Within r²SCAN, Ge on Pt's site at the top of the slip by 1/6[11-2] on (111) in Pt (Fm3̄m) is found to have a Q_Bader(Ge), site nearest the fault plane of 0.81 e, a distance between germanium and its closest atom, for Ge on the site nearest the fault plane of 2.7 Å, a Bader charge of Ge far from the fault of 0.83 e, a distance between Ge and its closest neighboring atom, far from the fault of 2.75 Å and a defect relaxation volume away from the fault, in the bulk-like region of -0.7 Å^3.